Within r²SCAN, orthorhombic NbVO4 (space group Pmc21) is found to have a bulk modulus B_0 of 97 GPa. HfMoN2 (space group P4/mmm) was studied in MACE-MPA-0 (machine-learned potential), where its V/N equals 11 Å³/atom. tetragonal Cs2PdHgBr6 (space group I4/mmm) (under uniaxial strain of -2% in the [100] direction) was studied in r²SCAN, where its E_strain equals 0.837 meV atom⁻¹ and its σ (uniaxial, tension positive) equals -0.367 GPa. Pb4S3Se (space group Amm2) was studied in LDA (remark: doubtful: it includes the strain energy of another functional's geometry), where its heat of formation equals -0.5 eV per atom. rhombohedral SbCr2AlO6 (space group R3) was studied in TASK (remark: doubtful), where its conduction-band effective mass equals 1.72 m₀. Within SevenNet-l3i5 (machine-learned potential), hexagonal PuCl3 (space group P63/mmc) (remark: without LO-TO splitting) is found to have a highest phonon wavenumber at q = 0 (without LO–TO splitting) of 275 cm-1. Ga2AlTe4 (space group P1) was studied in WC (remark: doubtful: it includes the strain energy of another functional's geometry), where its heat of formation equals -0.3 eV per atom. Within rVV10, tetragonal Co2NiGa3 (space group P4/mmm) (-0.5% equibiaxial strain in (001)) is found to have a calculated bandgap of 0.0 eV. tetragonal HfNi2Si2 (space group I4/mmm) (+1.5% uniaxial deformation along [100], cell otherwise fixed) was studied in r²SCAN, where its N(E) within ~0.2 eV of E_F equals 0.481 states/eV per atom, its E_strain equals 2.371 meV atom⁻¹ and its σ (uniaxial, tension positive) equals 4.015 GPa. monoclinic ScOI (space group C2/m) (-1% equibiaxial strain in (100)) was studied in HSE06+D3, where its calculated min. direct gap equals 3.405 eV, its E_strain equals 2.390 meV atom⁻¹ and its avg. in-plane stress (+ = tension) equals -1.610 GPa. Within PET-OMAD-S+D3(BJ) (machine-learned potential), rhombohedral SnSc6Te10 (space group R-3m) (+1.5% equibiaxial strain in (0001)) is found to have an E_strain of 3.100 meV atom⁻¹ and an avg. in-plane stress (+ = tension) of 1.200 GPa. Within PBEsol, tetragonal Sr2SnO4 (space group P42/ncm) is found to have a V/N of 15 Å³/atom. cubic V3NiN (space group Pm-3m) (in the V3PtN lattice) was studied in PBEsol, where its net magnetic moment μ equals 0.0 Bohr magnetons per atom. monoclinic SrMnCl4 (space group P2/m) (in the CaMnCl4 lattice) was studied in r2SCAN+rVV10, where its arithmetic mean of the Voigt and Reuss shear moduli equals 12.39 GPa, its VRH Young's modulus equals 32.63 GPa, its highest spin moment of any atom equals 4.523 μB and its ν (Hill average) equals 0.317. Within r2SCAN+SOC, hexagonal CaInSn (space group P63/mmc) (remark: doubtful) is found to have a N(E) within ~0.2 eV of E_F of 0.316 states/eV per atom. Within r2SCAN+rVV10, tetragonal K2HfBr5I (space group I4mm) (remark: doubtful) is found to have a hole effective mass (harmonic mean over directions) of 0.874 m₀.